DFT results

DD-RSH-CAM with spin-orbit coupling predicts that tetragonal Cd$_4$BeTe$_5$ in #82 has a computed E$_g$^dir − E$_g$ (DD-RSH-CAM) of 0.00 eV. DD-RSH-CAM with spin-orbit coupling gives ZnBe2O3 in I-4m2 a computed E$_g$^dir − E$_g$ (DD-RSH-CAM) of 0.00 eV. DD-RSH-CAM with spin-orbit coupling gives monoclinic Cu$_2$CdSiSe$_2$S$_2$ in #5 a computed E$_g$^dir − E$_g$ (DD-RSH-CAM) of 0.00 eV. DD-RSH-CAM with spin-orbit coupling predicts that rhombohedral AgPbZrNbO$_6$ in #146 has a computed E$_g$^dir − E$_g$ (DD-RSH-CAM) of 0.23 eV. DD-RSH-CAM with spin-orbit coupling gives monoclinic Zn$_2$HfTiN$_4$ in #6 a computed E$_g$^dir − E$_g$ (DD-RSH-CAM) of 0.09 eV. DD-RSH-CAM with spin-orbit coupling gives orthorhombic BeGaAsTe in #31 a computed E$_g$^dir − E$_g$ (DD-RSH-CAM) of 0.03 eV. DD-RSH-CAM with spin-orbit coupling gives rhombohedral GeSiAs$_2$ in #160 a computed E$_g$^dir − E$_g$ (DD-RSH-CAM) of 1.08 eV. DD-RSH-CAM with spin-orbit coupling gives tetragonal ZnGa$_2$SnP$_4$ in #82 a computed E$_g$^dir − E$_g$ (DD-RSH-CAM) of 0.08 eV. DD-RSH-CAM with spin-orbit coupling gives MgTi2Ge2O9 in C2/c a computed E$_g$^dir − E$_g$ (DD-RSH-CAM) of 0.15 eV. DD-RSH-CAM predicts that rhombohedral B$_6$P in #166 has a computed E$_g$^dir − E$_g$ (DD-RSH-CAM) of 0.28 eV. DD-RSH-CAM with spin-orbit coupling gives cubic KNaTa$_2$O$_6$ in #225 a computed E$_g$^dir − E$_g$ (DD-RSH-CAM) of 0.00 eV. DD-RSH-CAM predicts that Be7SiN6 in P42/nnm has a computed E$_g$^dir − E$_g$ (DD-RSH-CAM) of 0.00 eV.